Relaxed structures from a DFT study of SiHCl2 adsorbed on Si-terminated tetragonal WSi2(112) precovered with 14.5 F per nm²

They can include metastable forms and reference structures, such as a clean host or a free molecule. Learned potentials proposed many of the starting structures, and made any amorphous part.

A slab (Cl2F18HSi61W24), relaxed in rev-vdW-DF2 with the first 48 atoms held:
106
Lattice="12.8777 0 0 -3.2607 9.6582 0 0 0 25" pbc="T T F"
Si 3.079 3.092 6
Si 9.518 3.092 6
Si -0.154 6.311 6
Si 6.285 6.311 6
Si 3.051 9.531 6
Si 9.49 9.531 6
Si 5.51 2.3 6.67
Si 11.949 2.3 6.67
Si 2.276 5.519 6.67
Si 8.715 5.519 6.67
Si -0.957 8.739 6.67
Si 5.482 8.739 6.67
W 1.479 1.485 7.322
W 7.918 1.485 7.322
W 4.685 4.705 7.322
W 11.124 4.705 7.322
W 1.451 7.924 7.322
W 7.89 7.924 7.322
Si 3.887 0.671 7.973
Si 10.326 0.671 7.973
Si 0.654 3.89 7.973
Si 7.093 3.89 7.973
Si 3.86 7.109 7.973
Si 10.299 7.109 7.973
Si 3.085 3.098 8.643
Si 9.524 3.098 8.643
Si -0.148 6.317 8.643
Si 6.29 6.317 8.643
Si 3.057 9.537 8.643
Si 9.496 9.537 8.643
W 5.493 2.283 9.294
W 11.932 2.283 9.294
W 2.26 5.503 9.294
W 8.699 5.503 9.294
W -0.973 8.722 9.294
W 5.465 8.722 9.294
Si 1.462 1.468 9.946
Si 7.901 1.468 9.946
Si 4.668 4.688 9.946
Si 11.107 4.688 9.946
Si 1.435 7.907 9.946
Si 7.874 7.907 9.946
Si 3.893 0.676 10.616
Si 10.332 0.676 10.616
Si 0.66 3.896 10.616
Si 7.099 3.896 10.616
Si 3.866 7.115 10.616
Si 10.304 7.115 10.616
W 6.277 6.299 11.205
W 3.033 9.528 11.244
W 9.476 9.514 11.22
W 3.085 3.081 11.291
W 9.504 3.108 11.268
W -0.144 6.302 11.316
Si 8.636 5.55 11.943
Si 5.5 2.295 11.982
Si 2.259 5.504 12.034
Si 5.512 8.64 12.024
Si 11.933 2.247 12.05
Si -1.047 8.695 12.106
Si 1.444 1.417 12.494
Si 4.749 4.711 12.52
Si 7.851 1.465 12.582
Si 11.128 4.716 12.568
Si 1.496 7.917 12.625
Si 7.924 8.039 12.695
W 10.24 0.749 13.145
W 3.917 7.062 13.139
W 3.969 0.693 13.194
W 0.684 3.941 13.244
W 7.177 3.946 13.165
W 10.239 7.02 13.17
Si 2.809 2.801 13.81
Si 3.133 9.413 13.821
Si 9.377 2.923 13.885
Si -0.354 6.347 13.98
Si 5.867 5.935 14.28
Si 8.663 5.564 14.585
Si 8.668 0.072 14.992
Si 5.087 1.973 15.013
F -0.243 2.739 15.018
Si 11.655 1.349 15.052
F 6.464 2.905 15.082
F 10.205 3.644 15.15
F -0.076 9.342 15.111
F 4.116 3.432 15.159
F 2.977 5.861 15.156
F 0.258 0.35 15.282
Si 9.684 8.177 15.263
Si 1.66 4.882 15.406
Si 0.489 7.86 15.72
F 8.158 8.263 15.808
F 5.711 5.578 15.861
F 2.045 8.203 15.941
F 5.456 8.425 15.936
F 8.271 1.192 16.101
F 5.001 1.456 16.513
F 2.023 3.75 16.486
F 0.924 5.855 16.528
F 11.248 1.41 16.592
F -2.451 7.986 16.658
Si 8.638 5.109 17.004
H 8.06 3.746 17.142
F -0.09 7.99 17.183
Cl 10.583 5.057 17.692
Cl 7.596 6.401 18.196

A slab (Cl2F18HSi61W24), relaxed in rev-vdW-DF2 with the first 48 atoms held:
106
Lattice="12.8777 0 0 -3.2607 9.6582 0 0 0 25" pbc="T T F"
Si 3.079 3.092 6
Si 9.518 3.092 6
Si -0.154 6.311 6
Si 6.285 6.311 6
Si 3.051 9.531 6
Si 9.49 9.531 6
Si 5.51 2.3 6.67
Si 11.949 2.3 6.67
Si 2.276 5.519 6.67
Si 8.715 5.519 6.67
Si -0.957 8.739 6.67
Si 5.482 8.739 6.67
W 1.479 1.485 7.322
W 7.918 1.485 7.322
W 4.685 4.705 7.322
W 11.124 4.705 7.322
W 1.451 7.924 7.322
W 7.89 7.924 7.322
Si 3.887 0.671 7.973
Si 10.326 0.671 7.973
Si 0.654 3.89 7.973
Si 7.093 3.89 7.973
Si 3.86 7.109 7.973
Si 10.299 7.109 7.973
Si 3.085 3.098 8.643
Si 9.524 3.098 8.643
Si -0.148 6.317 8.643
Si 6.29 6.317 8.643
Si 3.057 9.537 8.643
Si 9.496 9.537 8.643
W 5.493 2.283 9.294
W 11.932 2.283 9.294
W 2.26 5.503 9.294
W 8.699 5.503 9.294
W -0.973 8.722 9.294
W 5.465 8.722 9.294
Si 1.462 1.468 9.946
Si 7.901 1.468 9.946
Si 4.668 4.688 9.946
Si 11.107 4.688 9.946
Si 1.435 7.907 9.946
Si 7.874 7.907 9.946
Si 3.893 0.676 10.616
Si 10.332 0.676 10.616
Si 0.66 3.896 10.616
Si 7.099 3.896 10.616
Si 3.866 7.115 10.616
Si 10.304 7.115 10.616
W 3.065 3.072 11.238
W 9.499 3.082 11.245
W 3.022 9.517 11.244
W 9.487 9.53 11.245
W -0.151 6.295 11.305
W 6.277 6.303 11.275
Si -0.972 8.688 11.893
Si 11.855 2.282 11.967
Si 8.709 5.49 12.031
Si 5.446 2.245 12.053
Si 2.267 5.424 12.091
Si 5.407 8.717 12.068
Si 1.434 1.475 12.472
Si 7.893 1.481 12.498
Si 4.669 4.68 12.513
Si 11.092 4.662 12.54
Si 1.45 7.906 12.478
Si 7.925 7.97 12.538
W 10.355 7.162 13.141
W 3.821 0.665 13.233
W 10.323 0.703 13.165
W 0.635 3.823 13.234
W 7.155 3.928 13.215
W 3.851 7.173 13.286
Si 6.089 6.117 13.813
Si -0.436 6.029 13.936
Si 9.397 9.49 13.85
Si 9.021 2.477 14.343
Si 2.415 2.331 14.495
Si -1.134 8.906 14.53
Si 2.283 8.867 14.459
Si 12.131 2.075 14.662
F 7.174 7.049 14.712
Si 5.132 1.712 15.038
F 5.964 3.163 15.024
Si 8.556 5.016 15.039
F 6.573 0.79 15.109
Si 1.838 4.802 15.147
F 2.853 6.122 15.148
F 9.487 6.419 15.078
F 6.139 9.244 15.127
F 3.341 3.79 15.271
F 9.989 4.102 15.273
F 0.24 6.578 15.353
Si 4.952 8.129 15.521
F 8.591 2.115 15.86
F 1.986 1.864 15.989
F 1.859 8.486 15.965
F -1.197 8.752 16.126
F 5.46 6.877 16.408
F 7.955 5.039 16.509
F 4.716 1.715 16.571
F 1.448 4.681 16.683
F 4.299 8.941 16.729
Si 12.092 1.6 17.033
Cl 8.56 9.196 17.096
H 0.46 1.911 17.763
Cl 10.593 2.542 18.065

A slab (Cl2F18HSi61W24), relaxed in rev-vdW-DF2 with the first 48 atoms held:
106
Lattice="12.8777 0 0 -3.2607 9.6582 0 0 0 25" pbc="T T F"
Si 3.079 3.092 6
Si 9.518 3.092 6
Si -0.154 6.311 6
Si 6.285 6.311 6
Si 3.051 9.531 6
Si 9.49 9.531 6
Si 5.51 2.3 6.67
Si 11.949 2.3 6.67
Si 2.276 5.519 6.67
Si 8.715 5.519 6.67
Si -0.957 8.739 6.67
Si 5.482 8.739 6.67
W 1.479 1.485 7.322
W 7.918 1.485 7.322
W 4.685 4.705 7.322
W 11.124 4.705 7.322
W 1.451 7.924 7.322
W 7.89 7.924 7.322
Si 3.887 0.671 7.973
Si 10.326 0.671 7.973
Si 0.654 3.89 7.973
Si 7.093 3.89 7.973
Si 3.86 7.109 7.973
Si 10.299 7.109 7.973
Si 3.085 3.098 8.643
Si 9.524 3.098 8.643
Si -0.148 6.317 8.643
Si 6.29 6.317 8.643
Si 3.057 9.537 8.643
Si 9.496 9.537 8.643
W 5.493 2.283 9.294
W 11.932 2.283 9.294
W 2.26 5.503 9.294
W 8.699 5.503 9.294
W -0.973 8.722 9.294
W 5.465 8.722 9.294
Si 1.462 1.468 9.946
Si 7.901 1.468 9.946
Si 4.668 4.688 9.946
Si 11.107 4.688 9.946
Si 1.435 7.907 9.946
Si 7.874 7.907 9.946
Si 3.893 0.676 10.616
Si 10.332 0.676 10.616
Si 0.66 3.896 10.616
Si 7.099 3.896 10.616
Si 3.866 7.115 10.616
Si 10.304 7.115 10.616
W -0.182 6.291 11.198
W 6.275 6.3 11.244
W 9.476 9.505 11.237
W 3.069 3.092 11.288
W 9.518 3.097 11.303
W 3.031 9.524 11.254
Si 11.936 2.247 12.033
Si 5.474 2.274 12.018
Si 2.253 5.535 11.958
Si 8.682 5.491 12.05
Si -1.013 8.707 12.043
Si 5.443 8.693 12.006
Si 1.439 1.422 12.498
Si 4.687 4.694 12.505
Si 7.848 7.912 12.503
Si 7.834 1.461 12.606
Si 11.153 4.762 12.552
Si 1.396 7.887 12.734
W 3.846 7.113 13.124
W 3.937 0.694 13.233
W 10.34 0.702 13.22
W 0.708 3.949 13.174
W 7.114 3.925 13.223
W 10.302 7.169 13.276
Si -0.17 6.292 13.73
Si 2.831 2.795 13.819
Si 3.123 9.444 13.828
Si 9.315 2.915 13.883
Si 5.967 6.128 13.874
Si 8.747 8.841 14.454
Si 8.591 0.192 14.992
F -0.289 3.135 15.027
Si 2.003 5.035 15.021
Si 11.694 1.709 15.051
F 10.163 3.686 15.102
F 3.505 4.142 15.148
F 9.3 6.056 15.143
F 2.831 6.475 15.111
F -0.332 9.32 15.134
F 0.254 0.797 15.219
F 5.981 2.836 15.246
Si 4.978 1.526 15.448
Si 7.972 5.04 15.436
Si -1.339 8.009 15.426
F 8.309 1.431 16.022
F 6.905 6.194 16.007
F 8.283 8.478 15.95
F 5.367 8.624 16.03
F -0.319 6.993 16.197
F 5.781 0.516 16.417
F 3.883 2.03 16.512
F 1.483 4.86 16.508
F 11.226 1.723 16.572
F -2.119 8.526 16.718
Si 8.411 4.15 17.602
H 9.318 2.996 17.755
Cl 6.584 3.714 18.437
Cl 9.266 5.779 18.531

A slab (Cl2F18HSi61W24), relaxed in rev-vdW-DF2 with the first 48 atoms held:
106
Lattice="12.8777 0 0 -3.2607 9.6582 0 0 0 25" pbc="T T F"
Si 3.079 3.092 6
Si 9.518 3.092 6
Si -0.154 6.311 6
Si 6.285 6.311 6
Si 3.051 9.531 6
Si 9.49 9.531 6
Si 5.51 2.3 6.67
Si 11.949 2.3 6.67
Si 2.276 5.519 6.67
Si 8.715 5.519 6.67
Si -0.957 8.739 6.67
Si 5.482 8.739 6.67
W 1.479 1.485 7.322
W 7.918 1.485 7.322
W 4.685 4.705 7.322
W 11.124 4.705 7.322
W 1.451 7.924 7.322
W 7.89 7.924 7.322
Si 3.887 0.671 7.973
Si 10.326 0.671 7.973
Si 0.654 3.89 7.973
Si 7.093 3.89 7.973
Si 3.86 7.109 7.973
Si 10.299 7.109 7.973
Si 3.085 3.098 8.643
Si 9.524 3.098 8.643
Si -0.148 6.317 8.643
Si 6.29 6.317 8.643
Si 3.057 9.537 8.643
Si 9.496 9.537 8.643
W 5.493 2.283 9.294
W 11.932 2.283 9.294
W 2.26 5.503 9.294
W 8.699 5.503 9.294
W -0.973 8.722 9.294
W 5.465 8.722 9.294
Si 1.462 1.468 9.946
Si 7.901 1.468 9.946
Si 4.668 4.688 9.946
Si 11.107 4.688 9.946
Si 1.435 7.907 9.946
Si 7.874 7.907 9.946
Si 3.893 0.676 10.616
Si 10.332 0.676 10.616
Si 0.66 3.896 10.616
Si 7.099 3.896 10.616
Si 3.866 7.115 10.616
Si 10.304 7.115 10.616
W 3.082 3.083 11.217
W 9.497 3.095 11.237
W 6.272 6.301 11.232
W 9.493 9.532 11.222
W -0.156 6.313 11.265
W 3.041 9.515 11.251
Si -1.01 8.748 11.938
Si 5.443 2.238 11.978
Si 11.918 2.247 11.952
Si 2.256 5.403 12.044
Si 8.644 5.499 12.067
Si 5.429 8.67 12.089
Si 4.709 4.717 12.379
Si 1.529 1.538 12.474
Si 7.969 1.502 12.487
Si 11.12 4.735 12.524
Si 1.446 7.906 12.532
Si 7.918 7.978 12.511
W 10.361 0.738 13.205
W 0.564 3.877 13.163
W 10.331 7.197 13.173
W 3.924 0.64 13.26
W 7.054 3.881 13.283
W 3.855 7.048 13.302
Si -0.318 6.188 13.893
Si 9.096 9.179 14.353
Si 11.683 2.515 14.532
Si 8.975 2.639 14.45
Si 2.46 8.906 14.533
Si 5.877 2.03 14.578
Si 5.114 5.111 14.645
Si 1.913 6.018 14.625
Si -0.976 8.811 14.569
F 1.593 2.973 14.935
F 0.834 0.497 14.968
F 6.909 0.576 15
Si 3.07 2.131 15.03
F 10.318 3.741 15.018
Si 7.89 5.378 15.047
F 9.353 6.207 14.996
F 6.189 9.328 15.007
F 3.755 3.741 15.097
Si 5.346 7.882 15.06
F 6.985 6.977 15.251
F 8.684 8.76 15.862
F 8.699 2.14 15.963
F 12.051 2.263 16.079
F -0.85 8.52 16.143
F 2.067 8.615 16.074
F 5.614 2.282 16.156
F 5.208 5.243 16.253
F 2.973 1.784 16.577
F 7.936 5.014 16.591
F 5.004 7.928 16.609
Si 1.532 5.4 16.931
Cl -0.541 5.509 17.028
H 1.918 4.014 17.279
Cl 2.387 6.627 18.314

A slab (F18Si60W24), relaxed in rev-vdW-DF2 with the first 48 atoms held:
102
Lattice="12.8777 0 0 -3.2607 9.6582 0 0 0 25" pbc="T T F"
Si 3.079 3.092 6
Si 9.518 3.092 6
Si -0.154 6.311 6
Si 6.285 6.311 6
Si 3.051 9.531 6
Si 9.49 9.531 6
Si 5.51 2.3 6.67
Si 11.949 2.3 6.67
Si 2.276 5.519 6.67
Si 8.715 5.519 6.67
Si -0.957 8.739 6.67
Si 5.482 8.739 6.67
W 1.479 1.485 7.322
W 7.918 1.485 7.322
W 4.685 4.705 7.322
W 11.124 4.705 7.322
W 1.451 7.924 7.322
W 7.89 7.924 7.322
Si 3.887 0.671 7.973
Si 10.326 0.671 7.973
Si 0.654 3.89 7.973
Si 7.093 3.89 7.973
Si 3.86 7.109 7.973
Si 10.299 7.109 7.973
Si 3.085 3.098 8.643
Si 9.524 3.098 8.643
Si -0.148 6.317 8.643
Si 6.29 6.317 8.643
Si 3.057 9.537 8.643
Si 9.496 9.537 8.643
W 5.493 2.283 9.294
W 11.932 2.283 9.294
W 2.26 5.503 9.294
W 8.699 5.503 9.294
W -0.973 8.722 9.294
W 5.465 8.722 9.294
Si 1.462 1.468 9.946
Si 7.901 1.468 9.946
Si 4.668 4.688 9.946
Si 11.107 4.688 9.946
Si 1.435 7.907 9.946
Si 7.874 7.907 9.946
Si 3.893 0.676 10.616
Si 10.332 0.676 10.616
Si 0.66 3.896 10.616
Si 7.099 3.896 10.616
Si 3.866 7.115 10.616
Si 10.304 7.115 10.616
W 3.058 3.075 11.245
W 9.483 9.533 11.245
W 9.504 3.08 11.26
W -0.145 6.292 11.312
W 6.277 6.302 11.279
W 3.022 9.518 11.252
Si 11.863 2.29 11.879
Si -0.97 8.687 11.893
Si 8.707 5.483 12.031
Si 5.405 8.71 12.044
Si 5.439 2.245 12.062
Si 2.274 5.436 12.058
Si 1.444 1.469 12.479
Si 7.885 1.475 12.504
Si 4.664 4.676 12.522
Si 11.089 4.671 12.549
Si 1.449 7.912 12.484
Si 7.923 7.963 12.535
W 10.356 7.151 13.133
W 10.33 0.701 13.185
W 7.158 3.923 13.223
W 3.815 0.666 13.258
W 0.643 3.835 13.26
W 3.857 7.181 13.287
Si 6.09 6.112 13.812
Si 9.436 9.47 13.831
Si -0.413 6.064 13.92
Si 12.058 2.128 14.334
Si 8.996 2.472 14.356
Si -1.147 8.907 14.545
Si 2.28 8.864 14.467
Si 2.36 2.276 14.568
F 7.178 7.035 14.719
F 5.936 3.187 15.042
Si 8.568 5.02 15.044
F 6.581 0.834 15.142
Si 5.131 1.721 15.055
F 9.489 6.43 15.082
Si 1.872 4.801 15.185
F 2.896 6.108 15.161
F 6.192 9.227 15.153
F 9.999 4.12 15.29
F 0.263 6.627 15.326
F 3.299 3.748 15.382
Si 4.967 8.134 15.518
F 8.693 2.108 15.903
F 1.806 1.848 16.029
F 1.883 8.492 15.982
F -1.254 8.729 16.138
F 5.456 6.876 16.408
F 7.955 5.042 16.508
F 4.687 1.715 16.581
F 1.411 4.741 16.701
F 4.324 8.957 16.724
